## MgTa2Zr [P4mm], on the lattice of MgHf2Zr
LDA results
average DOS within approximately ±0.2 eV of the Fermi level: 1.410 states/eV per atom
Fermi velocity averaged over the Fermi surface: 2.061 10⁵ m/s

## platinum gallium phosphide Pt$_{5}$GaP [No. 123], with the lattice vectors of Pt$_{5}$SnP
WC results
average DOS within approximately ±0.2 eV of the Fermi level: 0.194 states/eV per atom

## Mo [No. 72]
MS-PBEl results
average DOS within approximately ±0.2 eV of the Fermi level: 1.045 states/eV per atom

## W-Ni-Zn compound WNi$_{3}$Zn$_{2}$ [No. 123]
HSE06 results
average DOS within approximately ±0.2 eV of the Fermi level: 0.388 states/eV per atom
Hill-averaged shear modulus G$_{H}$: 90.26 GPa
E$_{Hill}$: 232.9 GPa
c$_{11}$: 340.8 GPa
c$_{12}$: 102.4 GPa
c$_{13}$: 141.3 GPa

## Mg-Y-Fe compound Mg$_{2}$YFe$_{2}$ [No. 139]
HSE06 results
average DOS within approximately ±0.2 eV of the Fermi level: 0.558 states/eV per atom
spin polarization near the Fermi level: -10.48 %
max. atomic spin moment m$_{s}$: 3.052 μ_B

## Mg6AgGa2 [P-62m]
MS-B86bl results
average DOS within approximately ±0.2 eV of the Fermi level: 0.366 states/eV per atom

## Cu-Al compound Cu$_{8}$Al [No. 139]
HSE06 results
average DOS within approximately ±0.2 eV of the Fermi level: 0.239 states/eV per atom

## hexagonal InTi4SiC2 [P-6m2]
HISS results
average DOS within approximately ±0.2 eV of the Fermi level: 0.284 states/eV per atom

## Mg-Au-Pd compound Mg$_{6}$Au$_{2}$Pd [No. 164]
PBEsol results
average DOS within approximately ±0.2 eV of the Fermi level: 0.301 states/eV per atom
Hill-averaged shear modulus G$_{H}$: 20.45 GPa
E$_{Hill}$: 55.67 GPa
c$_{11}$: 122.8 GPa
c$_{12}$: 62.52 GPa
c$_{13}$: 23.41 GPa

## Nb-Rh compound NbRh [No. 11]
optB86b-vdW results
average DOS within approximately ±0.2 eV of the Fermi level: 0.835 states/eV per atom
Fermi velocity averaged over the Fermi surface: 4.205 10⁵ m/s

## Bi2Pd [I4/mmm]
r²SCAN results
average DOS within approximately ±0.2 eV of the Fermi level: 0.426 states/eV per atom
Fermi velocity averaged over the Fermi surface: 8.379 10⁵ m/s
Hill-averaged shear modulus G$_{H}$: 13.86 GPa
E$_{Hill}$: 38.34 GPa
c$_{11}$: 89.87 GPa
c$_{12}$: 55.62 GPa

## Sc3InO [Pm-3m]
LDA results
average DOS within approximately ±0.2 eV of the Fermi level: 0.665 states/eV per atom

## Nb4Mo3Ru [Pmmm]
HSE06 results
average DOS within approximately ±0.2 eV of the Fermi level: 0.414 states/eV per atom
Hill-averaged shear modulus G$_{H}$: 95.00 GPa
E$_{Hill}$: 252.1 GPa
ν$_{VRH}$: 0.327
longitudinal sound velocity v$_{l}$ (polycrystalline): 6.161 km/s
transverse elastic wave velocity in the polycrystal: 3.124 km/s

## Ti-Co-Ir compound Ti$_{3}$Co$_{2}$Ir$_{3}$ [No. 189], uniaxially strained by -2.4% along [0001]
r²SCAN results
average DOS within approximately ±0.2 eV of the Fermi level: 0.919 states/eV per atom
energy difference ΔE with respect to the unstrained lattice: 7.726 meV atom⁻¹
uniaxial stress (tension positive): -6.987 GPa

## Sn2GePb5 [Cmm2]
HSEsol+SOC results
average DOS within approximately ±0.2 eV of the Fermi level: 0.127 states/eV per atom

## magnesium yttrium scandium carbide MgY$_{2}$ScC [No. 123]
HSE06 results
average DOS within approximately ±0.2 eV of the Fermi level: 0.712 states/eV per atom
Hill-averaged shear modulus G$_{H}$: 54.84 GPa
E$_{Hill}$: 132.6 GPa
c$_{11}$: 130.5 GPa
c$_{12}$: 47.94 GPa
c$_{13}$: 41.90 GPa